With r²SCAN, we obtain for cleavage through a sheet of As on Si sites in the (111) plane of CoSi2 (Fm-3m) (fluorite-type structure, 2.05 As per nm² or 1 per 4 primitive cells of the plane, neutral cell, cut between atomic planes 1.53 Å apart, with Si outermost on both sides) an unrelaxed separation energy at an opening displacement of 2.2 Å of 2.871 J m⁻² and an unrelaxed cleavage energy at full separation of 3.022 J m⁻². Calculations on (100) cleavage with B occupying interstitial sites on the fracture plane in Mo (No. 229) (2.52 B atoms/nm² (1 per 4 primitive surface cells), charge-neutral supercell, cleaved between atomic layers 1.58 Å apart) with r²SCAN (remark: r2SCAN probably overstates the clean faces' magnetism) yield an unrelaxed separation energy at an opening displacement of 0.25 Å of 0.445 J m⁻², an unrelaxed separation energy at an opening displacement of 0.45 Å of 1.157 J m⁻², an unrelaxed separation energy at an opening displacement of 0.59 Å of 1.714 J m⁻², an unrelaxed separation energy at an opening displacement of 0.65 Å of 1.956 J m⁻², an unrelaxed separation energy at an opening displacement of 0.9 Å of 2.921 J m⁻² and an unrelaxed separation energy at an opening displacement of 1.4 Å of 4.481 J m⁻². With r²SCAN, we obtain for cleavage through a sheet of F on N sites in the (10-10) plane of TaN (P-6m2) (WC-type structure, 2.95 F per nm² or 1 per 4 primitive cells of the plane, neutral cell, cut between atomic planes 1.70 Å apart, with N outermost on one side and Ta on the other) (remark: r2SCAN probably overstates the clean faces' magnetism) an unrelaxed separation energy at an opening displacement of 2.2 Å of 4.142 J m⁻² and an unrelaxed cleavage energy at full separation of 4.255 J m⁻². Calculations on (111) cleavage of BN (No. 216) (fracture surfaces ending in B and N layers respectively, originally 1.56 Å apart) with r²SCAN yield an unrelaxed separation energy at an opening displacement of 0.15 Å of 0.539 J m⁻², an unrelaxed separation energy at an opening displacement of 0.3 Å of 1.729 J m⁻², an unrelaxed separation energy at an opening displacement of 0.45 Å of 3.174 J m⁻², an unrelaxed separation energy at an opening displacement of 0.5 Å of 3.674 J m⁻², an unrelaxed separation energy at an opening displacement of 0.6 Å of 4.670 J m⁻² and an unrelaxed separation energy at an opening displacement of 0.8 Å of 6.570 J m⁻². Calculations on brittle cleavage along a (0001) sheet of Ca solutes occupying Co lattice sites in Co (No. 194) (4.78 Ca atoms/nm² (1 per 4 primitive surface cells), charge-neutral supercell, cleaved between atomic layers 1.98 Å apart) with GGA-PBEsol yield an unrelaxed separation energy at an opening displacement of 2.2 Å of 3.897 J m⁻² and an unrelaxed cleavage energy at full separation of 4.277 J m⁻². Calculations on (0001) cleavage of CSi (No. 186) (w-structure, fracture between planes separated by 1.90 Å, exposing Si on one side and C on the opposite side) with r²SCAN yield an unrelaxed separation energy at an opening displacement of 0.15 Å of 0.292 J m⁻², an unrelaxed separation energy at an opening displacement of 0.3 Å of 0.955 J m⁻², an unrelaxed separation energy at an opening displacement of 0.45 Å of 1.774 J m⁻², an unrelaxed separation energy at an opening displacement of 0.53 Å of 2.233 J m⁻², an unrelaxed separation energy at an opening displacement of 0.6 Å of 2.635 J m⁻² and an unrelaxed separation energy at an opening displacement of 0.8 Å of 3.744 J m⁻². With r²SCAN, we obtain for (110) cleavage of AuCu (No. 123) (Strukturbericht L1_0, initial layer spacing d = 1.42 Å across the cut, half-crystals ending in Cu and Au respectively) an unrelaxed separation energy at an opening displacement of 1.05 Å of 1.457 J m⁻², an unrelaxed separation energy at an opening displacement of 1.4 Å of 1.914 J m⁻², an unrelaxed separation energy at an opening displacement of 1.9 Å of 2.364 J m⁻², an unrelaxed separation energy at an opening displacement of 2.6 Å of 2.694 J m⁻², an unrelaxed separation energy at an opening displacement of 3.6 Å of 2.858 J m⁻² and an unrelaxed cleavage energy at full separation of 2.920 J m⁻². Calculations on (111) cleavage of AlP (No. 216) (fracture surfaces ending in Al and P layers respectively, originally 2.37 Å apart) with r²SCAN yield an unrelaxed separation energy at an opening displacement of 1.05 Å of 1.892 J m⁻², an unrelaxed separation energy at an opening displacement of 1.4 Å of 2.507 J m⁻², an unrelaxed separation energy at an opening displacement of 1.9 Å of 3.077 J m⁻², an unrelaxed separation energy at an opening displacement of 2.6 Å of 3.458 J m⁻² and an unrelaxed separation energy at an opening displacement of 3.6 Å of 3.644 J m⁻². Calculations on (100) cleavage of IrO2 (No. 136) (rutile form, two oxygen-terminated surfaces, layer spacing at the cut 0.53 Å before cleavage) with r²SCAN (remark: r2SCAN probably overstates the clean faces' magnetism) yield an unrelaxed separation energy at an opening displacement of 1.4 Å of 4.232 J m⁻², an unrelaxed separation energy at an opening displacement of 1.9 Å of 4.721 J m⁻², an unrelaxed separation energy at an opening displacement of 2.6 Å of 4.953 J m⁻², an unrelaxed separation energy at an opening displacement of 3.6 Å of 5.034 J m⁻² and an unrelaxed cleavage energy at full separation of 5.047 J m⁻². Calculations on (110) cleavage of Ir (No. 225) (cleaved between atomic layers spaced 1.36 Å apart) with r²SCAN (remark: r2SCAN probably overstates the clean faces' magnetism) yield an unrelaxed separation energy at an opening displacement of 0.15 Å of 0.211 J m⁻², an unrelaxed separation energy at an opening displacement of 0.3 Å of 0.688 J m⁻², an unrelaxed separation energy at an opening displacement of 0.45 Å of 1.276 J m⁻², an unrelaxed separation energy at an opening displacement of 0.52 Å of 1.562 J m⁻², an unrelaxed separation energy at an opening displacement of 0.6 Å of 1.888 J m⁻² and an unrelaxed separation energy at an opening displacement of 0.8 Å of 2.680 J m⁻². With r²SCAN, we obtain for cleavage on the (100) plane of KTaO3 (Pm-3m) (cubic perovskite structure, cut between atomic planes 2.00 Å apart, with K and O outermost on one side and Ta and O on the other) an unrelaxed separation energy at an opening displacement of 0.15 Å of 0.160 J m⁻², an unrelaxed separation energy at an opening displacement of 0.3 Å of 0.511 J m⁻², an unrelaxed separation energy at an opening displacement of 0.45 Å of 0.928 J m⁻², an unrelaxed separation energy at an opening displacement of 0.6 Å of 1.349 J m⁻², an unrelaxed separation energy at an opening displacement of 0.8 Å of 1.866 J m⁻² and an unrelaxed separation energy at an opening displacement of 1.05 Å of 2.412 J m⁻².